{"compound": "MgIn2S4", "space_group": "Fd-3m", "system": "Li on Mg's site", "method": "r2SCAN with HSE06 band edges", "remark": "further charges may be stable", "transition level above valence band (+3/-1) [eV]": 0.68, "transition level below conduction band (+3/-1) [eV]": 2.07}
{"compound": "Ba3Ca2Si2N6", "space_group": "C2/c", "system": "(110) surface, ending in N over Ba", "method": "r2SCAN", "surface energy [J/m2]": 0.83}